Computed values

r²SCAN run on Sr7Ca [Fm-3m, no. 225] finished: unscreened free-electron (Drude) plasma energy = 3.26 eV, lowest plasmon frequency = 4.29 eV, width of the transparency window above the plasmon = 0.16 eV, plasmonic figure of merit −ε′/ε″ at 633 nm = 1.6, solar absorptance at zero transmittance = 31 %, daylight transmittance of a 10 nm film = 62 %
r²SCAN run on Ca2Rh3Sb [R-3m, no. 166] finished: unscreened free-electron (Drude) plasma energy = 3.63 eV, lowest unscreened intraband plasma energy over electric-field directions = 3.24 eV, lowest plasmon frequency = 9.67 eV, plasmonic figure of merit −ε′/ε″ at 633 nm = 0.57, solar absorptance at zero transmittance = 38 %, daylight transmittance of a 10 nm film = 31 %